Computed values

(cyclopentadienyl)tris(dimethylamido)hafnium adsorbed on a full inhibitor layer of methanethiol (bound by MeSH → CH3S* + ½ H2; 6.3 per nm²) on clean ruthenium (0001) surface (1.57 nm² cell) was studied in transition-state theory on optB88-vdW//r2SCAN+rVV10 (remark: not checked against measurements; with estimated vibrations), where its log10 of the rate constant of molecular desorption in s⁻¹ (150 °C) equals 10.5 and its log10 of the rate constant of molecular desorption in s⁻¹ (250 °C) equals 12.2.